DFT results

crystal, space group, system, method, remark, result
CH3/Ru(10-11), -, 0.93 nm² surface supercell, rev-vdW-DF2, -, work function (7.6 per nm²) 3.92 eV; mean Bader charge per adsorbate (7.6 per nm²) -0.31 e; work function (8.6 per nm²) 3.79 eV; mean Bader charge per adsorbate (8.6 per nm²) -0.30 e; work function (9.7 per nm²) 4.17 eV; mean Bader charge per adsorbate (9.7 per nm²) -0.28 e
AlIr, Pm-3m, "freestanding NW (wire axis ∥ [110], D = 0.57 nm), Al4Ir4 per period, 8 atoms in total", r2SCAN, this method missed its lab check on elements' work functions; counted from a Fermi level inside its gap, work function 4.64 eV
an adlayer of SiH on Mo(321), -, 1.11 nm² cell, rev-vdW-DF2, -, work function (0.9 per nm²) 4.49 eV; mean Bader charge per adsorbate (0.9 per nm²) -0.51 e; work function (3.6 per nm²) 4.66 eV; mean Bader charge per adsorbate (3.6 per nm²) -0.36 e; work function (5.4 per nm²) 4.76 eV; mean Bader charge per adsorbate (5.4 per nm²) -0.31 e
initially unpassivated copper (100) surface with chlorine adsorbed to an areal density of 11.8 atoms/nm², -, surface unit cell of 1.01 nm², RPBE//r2SCAN+rVV10, "a rebuilt layer, which a real surface needn't reach; r2SCAN+rVV10 missed its lab check on level shifts", work function 5.61 eV; change in work function from the unmodified surface 1.27 eV